Computed values

At the r2SCAN+rVV10 level, orthorhombic La3AuN in Ima2 shows a La 5d orbital occupancy per atom of 2.0, an occupied La 5d band center relative to the Fermi level of -1.86 eV, a La 4f orbital occupancy per atom of 0.2, an occupied La 4f band center relative to the Fermi level of -2.15 eV, an Au 5d orbital occupancy per atom of 9.5 and an occupied Au 5d band center relative to the Fermi level of -4.73 eV.
At the r2SCAN+rVV10 level, monoclinic Ba2In2Sb3 in C2/m shows an enthalpy of formation of -0.8 eV per atom.
According to DFT-r2SCAN, hexagonal LaHPo in P-6m2 has a distance to the convex hull of 0.0 meV atom⁻¹, a cohesive energy of 4.11 eV per atom, a mass density of 7.94 g/cm³ and an E_form (SOC) of -1.229 eV per atom.
According to DFT-r2SCAN, AgBiCr4O14 in I4 has an average atomic basin volume of silver from Bader analysis of 17.2 Å³, an average atomic basin volume of bismuth from Bader analysis of 16.0 Å³, an average atomic basin volume of chromium from Bader analysis of 7.4 Å³ and an average atomic basin volume of oxygen from Bader analysis of 16.5 Å³.
At the DFT-r2SCAN level, monoclinic Pd8AgGa2 in C2/m shows an intraband plasma frequency of 5.05 eV, an rms band velocity at the Fermi level of 5.93 ×10⁵ m/s, a ρ0λ product of 12.0 ×10⁻¹⁶ Ω m², a smallest intraband plasma frequency of 4.40 eV, a maximum Drude plasma frequency of 5.84 eV and a resistivity × MFP along the best axis of 8.46 ×10⁻¹⁶ Ω m².
At the DFT-r2SCAN level, monoclinic La7NiPt4 in Cm shows a La 5d orbital occupancy per atom of 2.1, an occupied La 5d band center relative to the Fermi level of -2.27 eV, a La 4f orbital occupancy per atom of 0.2, an occupied La 4f band center relative to the Fermi level of -2.33 eV, a Ni 3d orbital occupancy per atom of 8.9 and an occupied Ni 3d band center relative to the Fermi level of -2.17 eV.
At the DFT-HSE06 level, hexagonal ordered CaCuSb0.5As0.5 in P-6m2 shows a calculated electronic band gap of 0.3 eV.
At the r2SCAN+rVV10 level, orthorhombic ordered BaTe0.25Se0.75 in Pmmm shows an energy separation ΔE to the next valence band of 0.00 eV.